Simulation summary

InSb, (110) film, about 8 Å thick, with P for the outermost Sb
functional: DFT-PBEsol
mean NN distance: 2.743 Å
distance between the outermost atomic planes: 7.204 Å
distance from a substituted site to the nearest host atom in the film: 2.576 Å

FeZn2 [I41/amd], (001) surface, 21.8 Å film
functional: DFT-PBEsol
mean NN distance: 2.548 Å
height difference between the highest and lowest nuclei in the film: 20.32 Å
minimum interatomic distance: 2.485 Å